Calculated properties

crystal & symmetry & case & functional & remark & result & experimental value \\
\hline
TaZr2C2N & P3m1 & - & PBEsol & - & density of states within about 0.2 eV of the Fermi level 0.302 states/eV per atom; Drude plasma energy (mean over directions) 5.406 eV; Drude plasma energy (in the basal plane) 5.597 eV; Drude plasma energy (along c) 5.002 eV; resistivity times mean free path, ρλ (mean over directions) 11.40 10⁻¹⁶ Ω m²; resistivity times mean free path, ρλ (in the basal plane) 10.65 10⁻¹⁶ Ω m² & - \\
GaHgSe2Br & No. 10 & using the CdGaSe2Br cell parameters & r2SCAN & doubtful & density of states within about 0.2 eV of the Fermi level 0.021 states/eV per atom & - \\
FePd & No. 221 & - & r²SCAN+rVV10 & not the ground state & density of states within about 0.2 eV of the Fermi level 1.088 states/eV per atom; mean Fermi velocity 3.475 10⁵ m/s; spin polarisation near the Fermi level -72.86 %; largest spin moment on one atom 3.321 μB & FePd (P4/mmm): ordered moment = 2.9 μB (for Fe, neutron diffraction) \\
CdAuYMg & No. 216 & using the MgYAuIn cell parameters & LDA & - & density of states within about 0.2 eV of the Fermi level 0.529 states/eV per atom; mean Fermi velocity 6.366 10⁵ m/s & - \\
InCr2 & No. 139 & - & SCAN & - & density of states within about 0.2 eV of the Fermi level 0.724 states/eV per atom; mean Fermi velocity 3.652 10⁵ m/s & - \\
Sn2In2AuSb & No. 160 & - & TPSS & - & density of states within about 0.2 eV of the Fermi level 0.411 states/eV per atom & - \\
Bi2GaTl & No. 156 & using the InGaBi2 cell parameters & SCAN & - & density of states within about 0.2 eV of the Fermi level 0.185 states/eV per atom & - \\
Cs2LiInI6 & P4/mmm & on the lattice of Cs2LiGaI6 & WC & - & density of states within about 0.2 eV of the Fermi level 0.239 states/eV per atom & - \\
Cu3NbTi2 & No. 156 & at 15 GPa & AM05 & doubtful: the k-mesh, or the interpolation on it, may be too coarse & density of states within about 0.2 eV of the Fermi level 0.943 states/eV per atom & - \\
NbZrCaPbO6 & No. 216 & - & PBE & - & density of states within about 0.2 eV of the Fermi level 0.335 states/eV per atom & - \\
ordered In0.5Ga0.5 & No. 39 & - & PBE & - & density of states within about 0.2 eV of the Fermi level 0.251 states/eV per atom & - \\
Co3Mo3Ti2 & No. 38 & - & PBE & - & density of states within about 0.2 eV of the Fermi level 1.365 states/eV per atom & - \\
PbCuZr & No. 194 & (0001) biaxial strain, ε = +2.4% & PBE & - & density of states within about 0.2 eV of the Fermi level 0.431 states/eV per atom; energy relative to the unstrained cell 11.22 meV/atom; mean in-plane stress, positive in tension 3.812 GPa & - \\
B1 ScN & - & [110], [001] shear strain component = +1.12% & PW91 & - & density of states within about 0.2 eV of the Fermi level 0.022 states/eV per atom; energy relative to the unstrained cell 0.760 meV/atom; shear stress 1.881 GPa & - \\
TiW2GeSi5 & No. 107 & (001) biaxial strain, ε = +3% & r²SCAN+rVV10 & - & density of states within about 0.2 eV of the Fermi level 0.244 states/eV per atom & - \\
NiTiSi4 & No. 38 & - & PBE & - & density of states within about 0.2 eV of the Fermi level 0.556 states/eV per atom & - \\
CdSnSb2 & R3m & +1.5% uniaxial strain along [1-100], other dimensions held & PBEsol & - & density of states within about 0.2 eV of the Fermi level 0.222 states/eV per atom; mean Fermi velocity 4.478 10⁵ m/s; energy relative to the unstrained cell 1.649 meV/atom; uniaxial stress, positive in tension 0.970 GPa & - \\
GaTaSe4 & P2/m & +3% uniaxial strain along [001], other dimensions held & rev-vdW-DF2 & - & density of states within about 0.2 eV of the Fermi level 0.279 states/eV per atom; energy relative to the unstrained cell 5.536 meV/atom; uniaxial stress, positive in tension 2.402 GPa & - \\
Pb2SnSr & No. 123 & - & PBE+D3(BJ) & doubtful & density of states within about 0.2 eV of the Fermi level 0.371 states/eV per atom; mean Fermi velocity 4.942 10⁵ m/s & - \\
ScHf2Nb & Pmm2 & -1.5% biaxial strain in the (001) plane & rSCAN & - & density of states within about 0.2 eV of the Fermi level 0.835 states/eV per atom; mean Fermi velocity 3.176 10⁵ m/s & - \\
FeSc3Y3Sb2 & No. 38 & uniaxial strain ε = +1% along [010] & vdW-DF-C09 & - & density of states within about 0.2 eV of the Fermi level 1.023 states/eV per atom; energy relative to the unstrained cell 0.631 meV/atom; uniaxial stress, positive in tension 0.824 GPa & - \\
IrMn3 & No. 194 & - & optB88-vdW & - & density of states within about 0.2 eV of the Fermi level 1.097 states/eV per atom & - \\
Pt2Ni2GeSi3 & No. 6 & uniaxial strain ε = -1.6% along [010] & r2SCAN & doubtful: the k-mesh, or the interpolation on it, may be too coarse & density of states within about 0.2 eV of the Fermi level 0.277 states/eV per atom & - \\
TiSi & No. 65 & under uniaxial strain of +2% in the [001] direction, other dimensions fixed & PBE & - & density of states within about 0.2 eV of the Fermi level 0.570 states/eV per atom; mean Fermi velocity 4.629 10⁵ m/s & - \\
hexagonal close-packed Pd & - & (10-10) biaxial strain, ε = +1% & r2SCAN & - & density of states within about 0.2 eV of the Fermi level 2.150 states/eV per atom; mean Fermi velocity 2.658 10⁵ m/s; energy relative to the unstrained cell 1.050 meV/atom; mean in-plane stress, positive in tension 1.704 GPa & - \\
LiYInP2 & Pmmm & on the lattice of LiYAgP2 & PBEsol+SOC & doubtful: the k-mesh, or the interpolation on it, may be too coarse & density of states within about 0.2 eV of the Fermi level 0.341 states/eV per atom & - \\
NbSe2 & - & sheet, both in-plane lattice constants changed by +3.6% & PBE & - & density of states within about 0.2 eV of the Fermi level 1.005 states/eV per atom; energy relative to the unstrained cell 29.88 meV/atom; mean in-plane stress, positive in tension 3.681 N/m & - \\
NbTi4N5 & No. 166 & - & rev-vdW-DF2 & - & density of states within about 0.2 eV of the Fermi level 0.409 states/eV per atom & - \\
ZrTiN2 & R-3m & +2% biaxial strain in the (0001) plane, other dimensions held & PBEsol & - & density of states within about 0.2 eV of the Fermi level 0.392 states/eV per atom & - \\
TaWSTe3 & No. 156 & - & LDA & - & density of states within about 0.2 eV of the Fermi level 0.699 states/eV per atom & - \\
InGa2N2Sb & No. 156 & - & LDA & - & density of states within about 0.2 eV of the Fermi level 0.196 states/eV per atom & - \\
PbSiGe2 & No. 160 & - & PBE & - & density of states within about 0.2 eV of the Fermi level 0.136 states/eV per atom & - \\